We ran GGA-PBE on VAu4 in I4/m (+2.4% biaxial strain in the (110) plane, other dimensions held) and found that its mean distance to the nearest neighbour is 2.889 Å, its shortest distance from V to its first shell of neighbours is 2.907 Å and its longest distance from V to its first shell of neighbours is 2.972 Å.

When MgCd3Zn2S6 in P3m1 (+1% biaxial strain in the (0001) plane) is calculated with HSE06@PBE, the calculated band gap is 2.39 eV.

When zincblende magnesium telluride is calculated with GGA-PBE, the shear modulus (Hill average) is 12.52 GPa, the Young's modulus (Hill average) is 33.44 GPa and the energy relative to the wurtzite structure is 0.99 meV/atom.

When Ga3PSb2 in Imm2 is calculated with r²SCAN+D3(BJ)-ATM, the calculated smallest direct gap is 0.575 eV.

We ran GGA-PBEsol on YP (yttrium phosphide) in Fm-3m and found that its density of states within about 0.2 eV of the Fermi level is 0.115 states/eV per atom, its shear modulus (Hill average) is 62.13 GPa, its Young's modulus (Hill average) is 152.2 GPa, its elastic constant C11 is 222.6 GPa, its elastic constant C12 is 27.11 GPa and its elastic constant C44 is 45.50 GPa.

We ran rev-vdW-DF2 on BaSnO2 in P4/nmm and found that its volume is 19.8 Å³/atom.

We ran GGA-PBEsol on Zr3HfS8 in P-4m2 and found that its volume is 19.9 Å³/atom.

When CrGa4 in Im-3m is calculated with GGA-PBE, the volume is 18.2 Å³/atom.

When an atomically thin sheet of MoS2 (molybdenum disulfide) (uniaxial strain of +1% parallel to the shortest primitive vector, no Poisson relaxation) is calculated with GGA-PBE, the lowest optical phonon at the zone centre (negative if imaginary) is 274.3 cm⁻¹.

When VTa2MoSi8 in P4/mmm is calculated with GGA-PBE, the volume is 14.0 Å³/atom.

When Pb6SSe5 in C2/m (under 4 GPa) is calculated with GFN1-xTB (tight binding), the volume is 24.5 Å³/atom.

We ran GW (G₀W₀@PBE) on CsSr2AsCl2 in P-6m2 (applied [0001]–[1-100] shear of +1.5%) and found that its calculated smallest direct gap is 1.079 eV.